Computed values

Within r2SCAN, a Ga atom (bonded to 5 O; to 4 O without the defect; 3.83 Å from the defect) at an O vacancy holding one H (charge -1; as H on metal; the missing O was bonded to 2 In and 2 Zn; nearest metals Zn at 1.9 Å, In at 1.9 Å, Zn at 2.3 Å, In at 2.6 Å and Zn at 3.7 Å) in amorphous multicomponent oxide with In, Ga and Zn cations in a mole ratio of 2:1:3 (remark: such values missed their lab check; a learned potential made the glass; it may ionize in a larger cell; metals trap two of the electrons, and in HSE06 such forms are almost never as stable as charge +1; the sign means little, as η is near 1) is found to have a ⁷¹Ga C_Q of -9.2 MHz and a η (EFG) of 0.91.

gaseous NbH⁺ (quartet, cation of: niobium monohydride) was studied in ωB97X-D3(BJ), where its Hirshfeld charge on Nb equals 1.13 e, its Hirshfeld charge on H equals -0.13 e, its spin population (Hirshfeld) of the niobium atom equals 2.97 and its spin population (Hirshfeld) of the hydrogen atom equals 0.03.